melilite-type Ba2MnSi2O7 by r2SCAN+U => electron effective mass 0.51 m_e
C4H12F2Ga2N2O8P2 [P-1] by r2SCAN+rVV10 => electron effective mass 0.72 m_e
MgZn2F6 [P42/mnm] by r2SCAN meta-GGA => electron effective mass 0.50 m_e
Na2AgRhF8 [Cmmm] by r2SCAN meta-GGA => electron effective mass 47.00 m_e
Li4YNp3S8 [R-3m] by r2SCAN meta-GGA => electron effective mass 0.40 m_e
Bi2ZnO4 [P42/mbc] by r2SCAN meta-GGA => electron effective mass 1.80 m_e
YAs3S6 [P21/m] by r2SCAN+rVV10 => electron effective mass 0.46 m_e
CaReO4I [C2/m] by r2SCAN+rVV10 => electron effective mass 3.60 m_e
SrLaAgSe3 [Pnma] by r2SCAN+rVV10 => electron effective mass 0.92 m_e
RbAgGeF6 [P312] by r2SCAN meta-GGA => electron effective mass 0.65 m_e
orthorhombic kappa-Ga2O3 by r2SCAN meta-GGA => electron effective mass 0.26 m_e [measured: Ga2O3 (β, C2/m): electron mass 0.28 m_e (single crystal, approximate)]
CmP5 [P21/m] by r2SCAN meta-GGA => electron effective mass 0.71 m_e